First-principles data

According to rev-vdW-DF2//r2SCAN+rVV10, GeBr4 adsorbed on α-cristobalite SiO2(101) with 4.9 × 10¹⁴ single silanols per cm² (not dissociated, surface concentration 0.61E14 cm-2) (remark: the same calculation in r2SCAN+rVV10 missed its lab check) has a binding energy to the surface (negative if bound) of -0.44 eV.

According to CCSD(T)-corrected RPA+rSE//r2SCAN+rVV10, AlMe3 adsorbed on Si(111), with one CH3 on each top Si atom (not dissociated, surface concentration 0.87E14 cm-2) (remark: not checked against measurements; counts from the monomer, though the vapour can be largely dimers) has a binding energy to the surface (negative if bound) of -0.40 eV.